Relaxed structures from a DFT study of Ru(acac)2(CO)2 adsorbed on Ru(10-15) precovered with 5.9 NH per nm²

They can include metastable forms and reference structures, such as a clean host or a free molecule. Learned potentials proposed many of the starting structures, and made any amorphous part.

A slab (C12H24N10O6Ru101), relaxed in rev-vdW-DF2 with the first 50 atoms held:
153
Lattice="14.2115 0 0 -6.4626 11.9131 0 0 0 30" pbc="T T F"
Ru 7.378 0.919 6
Ru 6.086 3.301 6
Ru 4.793 5.684 6
Ru 3.501 8.067 6
Ru 2.208 10.449 6
Ru 0.273 0.148 6.134
Ru -1.02 2.53 6.134
Ru -2.312 4.913 6.134
Ru -3.605 7.296 6.134
Ru -4.897 9.678 6.134
Ru 4.793 1.058 6.803
Ru 3.501 3.441 6.803
Ru 2.208 5.824 6.803
Ru 0.916 8.206 6.803
Ru -0.377 10.589 6.803
Ru 11.899 0.287 6.937
Ru 10.607 2.67 6.937
Ru 9.314 5.053 6.937
Ru 8.022 7.435 6.937
Ru 6.729 9.818 6.937
Ru 2.208 1.198 7.607
Ru 0.916 3.581 7.607
Ru -0.377 5.963 7.607
Ru -1.669 8.346 7.607
Ru -2.962 10.729 7.607
Ru 9.314 0.427 7.741
Ru 8.022 2.81 7.741
Ru 6.729 5.192 7.741
Ru 5.437 7.575 7.741
Ru 4.144 9.957 7.741
Ru -0.377 1.338 8.411
Ru -1.669 3.72 8.411
Ru -2.962 6.103 8.411
Ru -4.254 8.485 8.411
Ru -5.547 10.868 8.411
Ru 6.729 0.567 8.544
Ru 5.437 2.949 8.544
Ru 4.144 5.332 8.544
Ru 2.852 7.714 8.544
Ru 1.559 10.097 8.544
Ru 11.25 1.477 9.214
Ru 9.957 3.86 9.214
Ru 8.665 6.242 9.214
Ru 7.372 8.625 9.214
Ru 6.08 11.008 9.214
Ru 4.144 0.706 9.348
Ru 2.852 3.089 9.348
Ru 1.559 5.471 9.348
Ru 0.267 7.854 9.348
Ru -1.026 10.237 9.348
Ru 8.668 1.611 9.996
Ru 7.393 4.011 10.048
Ru 6.082 6.379 10.018
Ru 4.798 8.742 10.033
Ru 3.52 11.169 10.031
Ru 1.553 0.852 10.113
Ru 0.269 3.224 10.126
Ru -1.017 5.603 10.115
Ru -2.327 8.015 10.136
Ru -3.599 10.359 10.135
Ru 6.082 1.751 10.798
Ru 4.777 4.141 10.808
Ru 3.491 6.519 10.802
Ru 2.192 8.899 10.773
Ru 0.915 11.288 10.802
Ru 13.16 0.979 10.94
Ru 11.903 3.382 10.923
Ru 10.577 5.739 10.945
Ru 9.324 8.146 10.935
Ru 8.002 10.498 10.936
Ru 3.425 1.858 11.576
Ru 2.162 4.255 11.597
Ru 0.843 6.646 11.583
Ru -0.411 9.007 11.618
Ru -1.718 11.407 11.595
Ru 5.414 10.616 11.745
Ru 10.648 1.099 11.788
Ru 9.298 3.537 11.831
Ru 8.037 5.853 11.833
Ru 6.7 8.302 11.836
Ru -1.661 6.801 12.307
Ru -4.266 11.579 12.305
Ru 1.001 2.043 12.36
Ru -0.32 4.482 12.352
Ru -2.864 9.249 12.369
Ru 6.653 3.605 12.477
Ru 4.004 8.396 12.482
Ru 2.85 10.748 12.473
Ru 7.883 1.21 12.628
Ru 5.254 5.939 12.661
N 9.585 2.057 13.188
Ru 12.676 2.238 13.206
Ru 11.29 4.643 13.199
N 6.926 6.831 13.194
Ru 10.056 6.934 13.211
Ru 8.688 9.416 13.216
Ru 7.386 11.697 13.181
Ru 5.446 1.375 13.333
Ru 2.815 6.105 13.295
Ru 1.512 8.511 13.318
Ru 0.338 10.938 13.334
Ru 4.141 3.772 13.352
N 9.289 5.043 13.431
N 6.664 9.809 13.411
N -3.847 8.717 14.036
N 0.117 1.475 14.078
N -1.258 4.05 14.077
H 7.269 7.012 14.146
H 9.865 2.223 14.162
H 8.775 4.757 14.275
H 6.132 9.566 14.258
N 7.006 0.717 14.391
N 4.347 5.481 14.415
C 1.968 10.266 14.611
O 3.015 10.977 14.597
N 4.764 2.555 14.716
C 1.347 7.279 14.922
H -3.398 8.92 14.935
H 0.556 1.657 14.988
H -0.807 4.337 14.956
O 1.373 6.063 15.095
H 7.318 0.853 15.362
H 4.572 5.633 15.406
H -2.569 10.979 15.436
H 5.271 2.821 15.572
H 5.891 7.592 15.857
Ru 1.507 8.917 15.97
O 3.519 8.529 16.054
O -0.479 9.482 16.058
C -2.371 10.797 16.507
C -0.903 10.51 16.698
H -2.963 9.924 16.825
C 5.584 7.825 16.889
C 4.074 7.829 16.973
H 5.959 8.835 17.119
H -2.703 11.675 17.075
O 2.001 10.324 17.438
C -0.145 11.372 17.513
H 6.046 7.11 17.582
O 1.136 7.701 17.666
C 1.21 11.232 17.861
H 5.777 0.287 17.972
C 3.438 7.114 17.998
H 9.154 0.79 18.332
C 2.054 7.072 18.284
H 4.086 6.549 18.666
C 8.299 0.301 18.822
H 0.99 5.37 19.014
H 7.589 1.063 19.167
C 1.576 6.206 19.425
H 2.234 11.668 19.69
H 2.401 5.803 20.023
H 0.901 6.789 20.068

A slab (C12H24N10O6Ru101), relaxed in rev-vdW-DF2 with the first 50 atoms held:
153
Lattice="14.2115 0 0 -6.4626 11.9131 0 0 0 30" pbc="T T F"
Ru 7.378 0.919 6
Ru 6.086 3.301 6
Ru 4.793 5.684 6
Ru 3.501 8.067 6
Ru 2.208 10.449 6
Ru 0.273 0.148 6.134
Ru -1.02 2.53 6.134
Ru -2.312 4.913 6.134
Ru -3.605 7.296 6.134
Ru -4.897 9.678 6.134
Ru 4.793 1.058 6.803
Ru 3.501 3.441 6.803
Ru 2.208 5.824 6.803
Ru 0.916 8.206 6.803
Ru -0.377 10.589 6.803
Ru 11.899 0.287 6.937
Ru 10.607 2.67 6.937
Ru 9.314 5.053 6.937
Ru 8.022 7.435 6.937
Ru 6.729 9.818 6.937
Ru 2.208 1.198 7.607
Ru 0.916 3.581 7.607
Ru -0.377 5.963 7.607
Ru -1.669 8.346 7.607
Ru -2.962 10.729 7.607
Ru 9.314 0.427 7.741
Ru 8.022 2.81 7.741
Ru 6.729 5.192 7.741
Ru 5.437 7.575 7.741
Ru 4.144 9.957 7.741
Ru -0.377 1.338 8.411
Ru -1.669 3.72 8.411
Ru -2.962 6.103 8.411
Ru -4.254 8.485 8.411
Ru -5.547 10.868 8.411
Ru 6.729 0.567 8.544
Ru 5.437 2.949 8.544
Ru 4.144 5.332 8.544
Ru 2.852 7.714 8.544
Ru 1.559 10.097 8.544
Ru 11.25 1.477 9.214
Ru 9.957 3.86 9.214
Ru 8.665 6.242 9.214
Ru 7.372 8.625 9.214
Ru 6.08 11.008 9.214
Ru 4.144 0.706 9.348
Ru 2.852 3.089 9.348
Ru 1.559 5.471 9.348
Ru 0.267 7.854 9.348
Ru -1.026 10.237 9.348
Ru 8.657 1.621 9.977
Ru 7.401 3.999 10.035
Ru 6.076 6.396 10.023
Ru 4.776 8.751 10.012
Ru 3.524 11.167 10.037
Ru 1.556 0.83 10.118
Ru 0.277 3.238 10.118
Ru -1.031 5.613 10.124
Ru -2.305 7.994 10.128
Ru -3.606 10.385 10.128
Ru 6.082 1.76 10.801
Ru 4.779 4.117 10.789
Ru 3.483 6.524 10.789
Ru 2.205 8.896 10.78
Ru 0.913 11.295 10.801
Ru 11.904 3.377 10.928
Ru 10.57 5.74 10.939
Ru 9.288 8.128 10.927
Ru 8.026 10.503 10.925
Ru 13.149 0.967 10.952
Ru 3.42 1.862 11.576
Ru 2.176 4.253 11.608
Ru 0.848 6.634 11.581
Ru -0.415 9.021 11.623
Ru -1.707 11.396 11.605
Ru 10.622 1.118 11.791
Ru 9.31 3.561 11.806
Ru 7.966 5.875 11.758
Ru 6.723 8.239 11.832
Ru 5.438 10.712 11.779
Ru -2.967 9.181 12.312
Ru 0.957 2.06 12.363
Ru -0.329 4.449 12.36
Ru -1.608 6.873 12.371
Ru -4.168 11.593 12.365
Ru 6.698 3.67 12.466
Ru 5.304 5.909 12.549
Ru 2.829 10.764 12.48
Ru 7.901 1.231 12.622
Ru 3.984 8.344 12.566
N 9.582 2.132 13.2
Ru 12.631 2.211 13.222
Ru 11.332 4.657 13.203
Ru 9.937 6.963 13.18
N 5.594 9.282 13.172
Ru 8.72 9.293 13.189
Ru 7.462 11.766 13.199
Ru 5.458 1.374 13.33
Ru 4.173 3.788 13.341
Ru 2.872 6.125 13.295
Ru 1.517 8.496 13.322
Ru 0.331 10.958 13.333
N 7.97 7.393 13.399
N 0.076 1.571 14.123
N -1.247 3.976 14.098
N -2.593 6.465 14.072
N -5.087 11.002 14.062
H 9.843 2.256 14.185
H 7.459 7.098 14.24
H 5.829 9.423 14.164
N 7.029 0.731 14.387
N 4.463 5.514 14.365
C 1.945 10.238 14.628
O 2.977 10.965 14.619
N 4.751 2.554 14.7
C 1.415 7.234 14.924
H -0.811 4.215 14.999
H -2.183 6.74 14.975
H -4.689 11.234 14.978
H 0.457 1.787 15.052
O 1.434 6.015 15.088
H -2.659 10.658 15.214
H 7.362 0.875 15.349
H 4.681 5.664 15.357
H 5.257 2.814 15.56
H 5.885 7.587 15.966
Ru 1.476 8.866 15.975
O -0.548 9.224 15.951
O 3.499 8.598 16.154
H -3.084 9.352 16.336
C -2.58 10.327 16.267
C -1.117 10.184 16.582
H -3.078 11.057 16.919
C 4.049 7.859 17.044
C 5.56 7.873 16.981
H 5.919 8.899 17.157
O 1.755 10.312 17.466
C -0.505 11.098 17.461
O 1.1 7.622 17.644
H 6.021 7.2 17.715
C 0.839 11.104 17.873
H -1.157 11.851 17.901
C 3.406 7.082 18.019
C 2.019 6.997 18.268
H 8.6 0.779 18.494
H 4.051 6.499 18.676
C 7.755 0.202 18.898
H 0.969 5.255 18.92
H 6.952 0.886 19.197
C 1.532 6.088 19.37
H 1.664 11.585 19.788
H 2.352 5.679 19.971
H 0.835 6.638 20.017

A slab (C12H24N10O6Ru101), relaxed in rev-vdW-DF2 with the first 50 atoms held:
153
Lattice="14.2115 0 0 -6.4626 11.9131 0 0 0 30" pbc="T T F"
Ru 7.378 0.919 6
Ru 6.086 3.301 6
Ru 4.793 5.684 6
Ru 3.501 8.067 6
Ru 2.208 10.449 6
Ru 0.273 0.148 6.134
Ru -1.02 2.53 6.134
Ru -2.312 4.913 6.134
Ru -3.605 7.296 6.134
Ru -4.897 9.678 6.134
Ru 4.793 1.058 6.803
Ru 3.501 3.441 6.803
Ru 2.208 5.824 6.803
Ru 0.916 8.206 6.803
Ru -0.377 10.589 6.803
Ru 11.899 0.287 6.937
Ru 10.607 2.67 6.937
Ru 9.314 5.053 6.937
Ru 8.022 7.435 6.937
Ru 6.729 9.818 6.937
Ru 2.208 1.198 7.607
Ru 0.916 3.581 7.607
Ru -0.377 5.963 7.607
Ru -1.669 8.346 7.607
Ru -2.962 10.729 7.607
Ru 9.314 0.427 7.741
Ru 8.022 2.81 7.741
Ru 6.729 5.192 7.741
Ru 5.437 7.575 7.741
Ru 4.144 9.957 7.741
Ru -0.377 1.338 8.411
Ru -1.669 3.72 8.411
Ru -2.962 6.103 8.411
Ru -4.254 8.485 8.411
Ru -5.547 10.868 8.411
Ru 6.729 0.567 8.544
Ru 5.437 2.949 8.544
Ru 4.144 5.332 8.544
Ru 2.852 7.714 8.544
Ru 1.559 10.097 8.544
Ru 11.25 1.477 9.214
Ru 9.957 3.86 9.214
Ru 8.665 6.242 9.214
Ru 7.372 8.625 9.214
Ru 6.08 11.008 9.214
Ru 4.144 0.706 9.348
Ru 2.852 3.089 9.348
Ru 1.559 5.471 9.348
Ru 0.267 7.854 9.348
Ru -1.026 10.237 9.348
Ru 8.673 1.608 9.989
Ru 7.388 4.009 10.028
Ru 6.08 6.391 10.008
Ru 4.808 8.759 9.998
Ru 3.511 11.17 10.029
Ru 1.555 0.855 10.121
Ru 0.264 3.227 10.133
Ru -1.004 5.605 10.122
Ru -2.329 8.008 10.131
Ru -3.596 10.368 10.141
Ru 6.081 1.752 10.783
Ru 4.773 4.142 10.77
Ru 3.503 6.527 10.791
Ru 2.166 8.902 10.8
Ru 0.908 11.286 10.819
Ru 13.16 0.975 10.939
Ru 11.902 3.381 10.92
Ru 10.573 5.737 10.944
Ru 9.317 8.142 10.932
Ru 7.999 10.501 10.936
Ru 3.43 1.849 11.605
Ru 2.153 4.243 11.593
Ru 0.868 6.667 11.613
Ru -0.432 9.013 11.59
Ru -1.702 11.412 11.611
Ru 10.654 1.091 11.793
Ru 9.286 3.527 11.819
Ru 8.034 5.853 11.822
Ru 6.697 8.305 11.831
Ru 5.391 10.62 11.75
Ru -1.673 6.792 12.339
Ru -4.272 11.574 12.312
Ru 0.996 2.044 12.378
Ru -0.313 4.479 12.359
Ru -2.878 9.243 12.351
Ru 6.606 3.597 12.471
Ru 3.999 8.435 12.495
Ru 2.818 10.774 12.47
Ru 7.895 1.2 12.633
Ru 5.321 5.917 12.639
Ru 5.442 1.437 13.249
N 9.591 2.053 13.185
Ru 12.675 2.242 13.209
Ru 4.091 3.778 13.213
Ru 11.27 4.607 13.182
N 6.947 6.846 13.192
Ru 10.025 6.931 13.201
Ru 8.688 9.416 13.208
Ru 7.378 11.694 13.188
Ru 2.912 6.216 13.342
Ru 0.273 10.977 13.317
N 9.282 5.033 13.42
N 6.678 9.801 13.408
Ru 1.483 8.51 13.493
N -3.851 8.709 14.018
N 0.105 1.469 14.093
N -1.276 4.058 14.084
H 7.284 7.02 14.149
H 9.876 2.261 14.15
H 6.144 9.523 14.241
H 8.755 4.741 14.254
N 3.261 7.988 14.273
N 6.983 0.778 14.368
N 4.42 5.35 14.388
O -1.031 7.165 14.391
C -0.007 7.839 14.448
H 3.819 0.09 14.729
H 10.226 0.015 14.936
H -3.425 8.925 14.934
H 0.537 1.658 15.004
H -0.873 4.352 14.983
H 3.577 8.181 15.23
H 7.249 0.847 15.359
H 4.696 5.546 15.357
O -0.623 10.425 15.627
O 2.257 10.113 15.842
C -2.486 11.884 15.824
C 3.794 11.866 16.037
C -1.824 10.563 16.085
H 4.628 0.796 16.151
Ru 0.641 8.848 16.21
H 2.999 0.052 16.317
H 4.702 11.294 16.293
H 10.355 0.957 16.472
C 2.58 11.133 16.549
C 1.742 7.485 16.751
C -2.537 9.574 16.777
H -3.434 6.624 16.892
O -0.944 7.779 16.949
O 2.411 6.608 17.126
C -2.107 8.27 17.116
H -3.545 9.843 17.093
C -3.108 7.305 17.698
C 1.942 11.571 17.721
H -3.991 7.815 18.102
O 0.424 9.755 18.088
H 8.785 0.572 18.176
C 0.952 10.866 18.43
H -2.632 6.696 18.477
C 0.445 11.419 19.738
H -0.644 11.567 19.667
H 7.387 0.455 20.005
H 0.618 10.685 20.538

A slab (C12H24N10O6Ru101), relaxed in rev-vdW-DF2 with the first 50 atoms held:
153
Lattice="14.2115 0 0 -6.4626 11.9131 0 0 0 30" pbc="T T F"
Ru 7.378 0.919 6
Ru 6.086 3.301 6
Ru 4.793 5.684 6
Ru 3.501 8.067 6
Ru 2.208 10.449 6
Ru 0.273 0.148 6.134
Ru -1.02 2.53 6.134
Ru -2.312 4.913 6.134
Ru -3.605 7.296 6.134
Ru -4.897 9.678 6.134
Ru 4.793 1.058 6.803
Ru 3.501 3.441 6.803
Ru 2.208 5.824 6.803
Ru 0.916 8.206 6.803
Ru -0.377 10.589 6.803
Ru 11.899 0.287 6.937
Ru 10.607 2.67 6.937
Ru 9.314 5.053 6.937
Ru 8.022 7.435 6.937
Ru 6.729 9.818 6.937
Ru 2.208 1.198 7.607
Ru 0.916 3.581 7.607
Ru -0.377 5.963 7.607
Ru -1.669 8.346 7.607
Ru -2.962 10.729 7.607
Ru 9.314 0.427 7.741
Ru 8.022 2.81 7.741
Ru 6.729 5.192 7.741
Ru 5.437 7.575 7.741
Ru 4.144 9.957 7.741
Ru -0.377 1.338 8.411
Ru -1.669 3.72 8.411
Ru -2.962 6.103 8.411
Ru -4.254 8.485 8.411
Ru -5.547 10.868 8.411
Ru 6.729 0.567 8.544
Ru 5.437 2.949 8.544
Ru 4.144 5.332 8.544
Ru 2.852 7.714 8.544
Ru 1.559 10.097 8.544
Ru 11.25 1.477 9.214
Ru 9.957 3.86 9.214
Ru 8.665 6.242 9.214
Ru 7.372 8.625 9.214
Ru 6.08 11.008 9.214
Ru 4.144 0.706 9.348
Ru 2.852 3.089 9.348
Ru 1.559 5.471 9.348
Ru 0.267 7.854 9.348
Ru -1.026 10.237 9.348
Ru 8.653 1.614 10.015
Ru 7.389 4.001 10.037
Ru 6.087 6.405 10.021
Ru 4.791 8.764 10.012
Ru 3.507 11.159 10.048
Ru 1.568 0.837 10.13
Ru 0.267 3.242 10.137
Ru -1.023 5.593 10.129
Ru -2.304 8.005 10.133
Ru -3.612 10.373 10.141
Ru 6.085 1.754 10.79
Ru 4.779 4.133 10.775
Ru 3.49 6.524 10.77
Ru 2.196 8.894 10.789
Ru 0.914 11.303 10.793
Ru 13.18 0.984 10.937
Ru 11.899 3.378 10.936
Ru 10.585 5.735 10.945
Ru 9.3 8.134 10.914
Ru 8.034 10.519 10.947
Ru 3.44 1.879 11.594
Ru 2.176 4.249 11.603
Ru 0.859 6.64 11.57
Ru -0.417 9.027 11.601
Ru -1.706 11.39 11.604
Ru 9.272 3.545 11.831
Ru 7.963 5.869 11.832
Ru 10.643 1.121 11.858
Ru 6.749 8.275 11.859
Ru 5.441 10.713 11.861
Ru -1.663 6.794 12.349
Ru 0.988 2.068 12.39
Ru -0.274 4.494 12.361
Ru -2.865 9.192 12.384
Ru -4.146 11.616 12.368
Ru 6.6 3.584 12.487
Ru 4.006 8.324 12.539
Ru 2.732 10.747 12.508
Ru 7.793 1.162 12.605
Ru 5.299 5.918 12.557
Ru 5.36 1.409 13.233
N 9.44 2.051 13.178
Ru 11.293 4.604 13.188
Ru 2.861 6.146 13.241
Ru 9.947 6.913 13.178
N 5.594 9.227 13.204
Ru 12.677 2.214 13.287
Ru 4.119 3.801 13.258
Ru 1.519 8.533 13.329
Ru 8.81 9.279 13.274
Ru 0.144 10.941 13.27
Ru 7.449 11.802 13.288
N 11.803 0.253 13.372
N 9.319 4.961 13.424
N 7.836 7.403 13.369
N -5.092 11.062 14.048
H 9.739 2.233 14.146
N -1.257 4.053 14.059
N -3.657 8.583 14.122
N 0.167 1.636 14.187
H 7.353 7.138 14.237
H 5.876 9.391 14.182
H 4.859 11.89 14.237
H 8.788 4.7 14.265
N 4.415 5.469 14.358
O -0.958 7.163 14.397
C 0.064 7.847 14.459
O 3.147 10.604 14.81
C 2.366 9.653 14.87
H -0.829 4.324 14.954
H -3.191 8.725 15.028
H -4.676 11.277 14.962
H 0.526 1.839 15.128
H 4.47 0.444 15.246
H 5.945 1.538 15.259
H 4.693 5.685 15.321
O -0.063 10.671 15.456
C 5.307 0.826 15.868
Ru 0.945 8.87 15.912
H 2.418 4.544 16.222
C -0.299 11.606 16.341
O 1.898 7.162 16.467
H 4.903 1.426 16.692
H -3.019 6.713 16.939
C 1.294 6.178 17.031
O -0.785 8.365 17.012
C 2.167 4.96 17.214
C -0.048 6.128 17.442
C -0.997 7.171 17.41
C 0.205 11.635 17.638
H 3.113 5.253 17.692
H 1.678 4.186 17.819
C -2.412 6.879 17.846
O 1.574 9.668 17.759
H -0.385 5.182 17.867
H 6.356 0.576 18.24
C 1.112 10.739 18.259
H -2.828 7.748 18.374
H -2.484 5.986 18.478
H 2.7 11.095 19.647
C 1.601 11.06 19.651
H 7.67 0.096 20.031
H 1.309 10.245 20.331

A slab (C12H24N10O6Ru101), relaxed in rev-vdW-DF2 with the first 50 atoms held:
153
Lattice="14.2115 0 0 -6.4626 11.9131 0 0 0 30" pbc="T T F"
Ru 7.378 0.919 6
Ru 6.086 3.301 6
Ru 4.793 5.684 6
Ru 3.501 8.067 6
Ru 2.208 10.449 6
Ru 0.273 0.148 6.134
Ru -1.02 2.53 6.134
Ru -2.312 4.913 6.134
Ru -3.605 7.296 6.134
Ru -4.897 9.678 6.134
Ru 4.793 1.058 6.803
Ru 3.501 3.441 6.803
Ru 2.208 5.824 6.803
Ru 0.916 8.206 6.803
Ru -0.377 10.589 6.803
Ru 11.899 0.287 6.937
Ru 10.607 2.67 6.937
Ru 9.314 5.053 6.937
Ru 8.022 7.435 6.937
Ru 6.729 9.818 6.937
Ru 2.208 1.198 7.607
Ru 0.916 3.581 7.607
Ru -0.377 5.963 7.607
Ru -1.669 8.346 7.607
Ru -2.962 10.729 7.607
Ru 9.314 0.427 7.741
Ru 8.022 2.81 7.741
Ru 6.729 5.192 7.741
Ru 5.437 7.575 7.741
Ru 4.144 9.957 7.741
Ru -0.377 1.338 8.411
Ru -1.669 3.72 8.411
Ru -2.962 6.103 8.411
Ru -4.254 8.485 8.411
Ru -5.547 10.868 8.411
Ru 6.729 0.567 8.544
Ru 5.437 2.949 8.544
Ru 4.144 5.332 8.544
Ru 2.852 7.714 8.544
Ru 1.559 10.097 8.544
Ru 11.25 1.477 9.214
Ru 9.957 3.86 9.214
Ru 8.665 6.242 9.214
Ru 7.372 8.625 9.214
Ru 6.08 11.008 9.214
Ru 4.144 0.706 9.348
Ru 2.852 3.089 9.348
Ru 1.559 5.471 9.348
Ru 0.267 7.854 9.348
Ru -1.026 10.237 9.348
Ru 8.68 1.638 10.018
Ru 7.378 3.993 9.995
Ru 6.098 6.39 10.034
Ru 4.786 8.769 10.012
Ru 3.513 11.132 10.012
Ru 1.573 0.831 10.142
Ru 0.264 3.238 10.121
Ru -1.027 5.611 10.132
Ru -2.301 7.985 10.12
Ru -3.627 10.391 10.133
Ru 6.08 1.762 10.793
Ru 4.791 4.13 10.79
Ru 3.484 6.526 10.778
Ru 2.213 8.905 10.794
Ru 0.895 11.289 10.767
Ru 13.164 0.969 10.936
Ru 11.864 3.357 10.941
Ru 10.609 5.764 10.926
Ru 9.28 8.118 10.944
Ru 8.026 10.525 10.937
Ru 3.462 1.888 11.605
Ru 2.14 4.23 11.608
Ru 0.864 6.626 11.597
Ru -0.431 9.037 11.612
Ru -1.744 11.385 11.598
Ru 10.563 1.092 11.748
Ru 9.355 3.474 11.799
Ru 8 5.91 11.83
Ru 6.749 8.234 11.829
Ru 5.411 10.681 11.828
Ru 0.902 2.043 12.313
Ru -2.958 9.183 12.309
Ru -0.296 4.426 12.377
Ru -1.599 6.871 12.366
Ru -4.16 11.627 12.378
Ru 7.976 1.208 12.461
Ru 5.315 5.967 12.482
Ru 2.692 10.807 12.541
Ru 6.596 3.569 12.662
Ru 4.016 8.301 12.651
Ru 12.543 2.162 13.186
N 8.293 4.431 13.197
Ru 11.381 4.618 13.209
Ru 2.806 6.155 13.23
Ru 9.989 7.018 13.198
N 5.653 9.222 13.189
Ru 8.767 9.323 13.214
Ru 0.25 10.952 13.223
Ru 7.395 11.795 13.209
Ru 5.453 1.383 13.254
Ru 4.149 3.81 13.274
Ru 1.594 8.602 13.338
N 11.844 0.267 13.394
N 7.995 7.429 13.428
N -1.186 3.849 14.091
N -2.559 6.43 14.082
H 5.989 9.394 14.145
N -5.147 11.113 14.053
H 8.591 4.632 14.16
H 4.828 11.902 14.217
H 7.475 7.136 14.265
N 1.804 10.374 14.331
N 5.638 3.034 14.393
N 3.109 7.747 14.401
H -0.744 4.036 14.998
H -2.14 6.699 14.98
H -4.72 11.339 14.958
H 8.356 1.882 15.171
H 2.159 10.532 15.28
H 5.909 3.169 15.373
H 3.397 7.965 15.364
H 9.927 2.522 15.73
H 6.427 10.892 15.97
C 9.005 2.025 16.059
H 11.332 0.753 16.154
H 5.89 9.206 16.337
O 0.015 8.657 16.49
C 10.55 0.106 16.555
C 9.263 0.678 16.672
C 5.872 10.254 16.673
H 8.454 2.659 16.77
C 4.448 10.704 16.875
C 0.739 9.312 17.108
O 8.236 0.143 17.223
O 3.662 9.8 17.347
H 6.391 10.281 17.646
Ru 1.852 10.274 18.269
O 2.185 8.529 19.306
C 0.337 10.706 19.259
O 3.086 11.351 19.536
O -0.596 10.982 19.883
H 3.567 6.385 19.96
C 3.033 8.431 20.262
H 11.759 0.413 20.524
C 3.773 10.827 20.481
C 3.201 7.025 20.776
C 3.78 9.47 20.844
H 2.224 6.627 21.084
C 4.639 11.803 21.234
H 3.899 6.971 21.619
H 10.464 0.654 21.703
H 4.438 9.191 21.664
H 5.246 11.316 22.005

A slab (C12H24N10O6Ru101), relaxed in rev-vdW-DF2 with the first 50 atoms held:
153
Lattice="14.2115 0 0 -6.4626 11.9131 0 0 0 30" pbc="T T F"
Ru 7.378 0.919 6
Ru 6.086 3.302 6
Ru 4.793 5.684 6
Ru 3.501 8.067 6
Ru 2.208 10.449 6
Ru 0.273 0.148 6.134
Ru -1.02 2.53 6.134
Ru -2.312 4.913 6.134
Ru -3.605 7.296 6.134
Ru -4.897 9.678 6.134
Ru 4.793 1.058 6.804
Ru 3.501 3.441 6.804
Ru 2.208 5.824 6.804
Ru 0.916 8.206 6.804
Ru -0.377 10.589 6.804
Ru 11.899 0.288 6.937
Ru 10.607 2.67 6.937
Ru 9.314 5.053 6.937
Ru 8.022 7.435 6.937
Ru 6.729 9.818 6.937
Ru 2.208 1.198 7.607
Ru 0.916 3.581 7.607
Ru -0.377 5.963 7.607
Ru -1.669 8.346 7.607
Ru -2.962 10.728 7.607
Ru 9.314 0.427 7.741
Ru 8.022 2.81 7.741
Ru 6.729 5.192 7.741
Ru 5.437 7.575 7.741
Ru 4.144 9.958 7.741
Ru -0.377 1.338 8.41
Ru -1.669 3.72 8.41
Ru -2.962 6.103 8.41
Ru -4.254 8.485 8.41
Ru -5.547 10.868 8.41
Ru 6.729 0.567 8.544
Ru 5.437 2.949 8.544
Ru 4.144 5.332 8.544
Ru 2.852 7.714 8.544
Ru 1.559 10.097 8.544
Ru 11.25 1.477 9.214
Ru 9.957 3.86 9.214
Ru 8.665 6.242 9.214
Ru 7.372 8.625 9.214
Ru 6.08 11.008 9.214
Ru 4.144 0.706 9.348
Ru 2.852 3.089 9.348
Ru 1.559 5.471 9.348
Ru 0.267 7.854 9.348
Ru -1.026 10.237 9.348
Ru 8.68 1.638 10.019
Ru 7.378 3.993 9.995
Ru 6.099 6.39 10.033
Ru 4.786 8.77 10.009
Ru 3.513 11.132 10.016
Ru 1.573 0.831 10.142
Ru 0.263 3.237 10.12
Ru -1.027 5.611 10.131
Ru -2.301 7.986 10.119
Ru -3.627 10.391 10.133
Ru 6.081 1.762 10.793
Ru 4.791 4.13 10.79
Ru 3.485 6.524 10.774
Ru 2.211 8.908 10.793
Ru 0.896 11.289 10.771
Ru 13.165 0.969 10.936
Ru 11.864 3.357 10.941
Ru 10.609 5.764 10.925
Ru 9.28 8.119 10.944
Ru 8.026 10.525 10.937
Ru 3.463 1.887 11.604
Ru 2.14 4.226 11.606
Ru 0.865 6.627 11.594
Ru -0.431 9.037 11.614
Ru -1.741 11.384 11.6
Ru 10.563 1.093 11.747
Ru 9.355 3.473 11.799
Ru 8.001 5.911 11.829
Ru 6.747 8.235 11.831
Ru 5.41 10.679 11.832
Ru 0.902 2.043 12.313
Ru -2.958 9.182 12.309
Ru -0.293 4.428 12.376
Ru -1.6 6.87 12.364
Ru -4.158 11.627 12.378
Ru 7.976 1.209 12.463
Ru 5.316 5.967 12.48
Ru 2.693 10.809 12.549
Ru 4.013 8.299 12.637
Ru 6.597 3.57 12.661
Ru 12.544 2.166 13.184
N 8.293 4.431 13.197
Ru 11.382 4.618 13.207
Ru 2.807 6.148 13.221
Ru 9.99 7.018 13.2
N 5.646 9.218 13.192
Ru 8.765 9.327 13.216
Ru 0.254 10.948 13.229
Ru 7.399 11.79 13.208
Ru 5.453 1.385 13.254
Ru 4.15 3.813 13.275
Ru 1.592 8.61 13.337
N 11.851 0.272 13.39
N 7.997 7.432 13.422
N -1.182 3.853 14.088
N -2.556 6.428 14.082
N -5.141 11.114 14.056
H 8.595 4.624 14.16
H 5.953 9.363 14.163
H 4.843 11.912 14.215
H 7.472 7.14 14.255
N 5.64 3.034 14.393
N 3.109 7.74 14.378
N 1.804 10.372 14.354
H -0.745 4.04 14.997
H -2.128 6.688 14.978
H -4.712 11.344 14.958
H 3.421 7.947 15.332
H 2.143 10.509 15.314
H 5.92 3.164 15.371
H 5.835 5.875 15.497
H 6.126 11.187 16.011
H 7.217 6.632 16.372
O 0.46 7.51 16.353
H 6.576 8.896 16.366
H 4.478 11.843 16.357
C 6.189 6.259 16.476
C 5.573 8.684 16.741
C 5.278 11.177 16.712
C 5.239 7.33 16.936
C 1.354 7.767 17.038
C 4.735 9.794 16.955
H 6.169 5.415 17.18
O 4.147 6.897 17.447
O 3.513 9.773 17.357
H 5.627 11.584 17.675
Ru 2.695 8.121 18.298
C 1.465 9.172 19.221
O 2.146 6.398 19.274
O 4.195 8.514 19.672
O 0.716 9.83 19.805
H 2.475 3.833 19.87
C 2.813 5.906 20.252
C 4.522 7.715 20.618
C 2.323 4.55 20.691
H 6.547 8.375 20.8
H 1.242 4.593 20.887
C 3.909 6.487 20.912
C 5.683 8.187 21.454
H 2.845 4.189 21.584
H 4.329 5.92 21.741
H 5.423 9.146 21.927
H 5.961 7.465 22.23
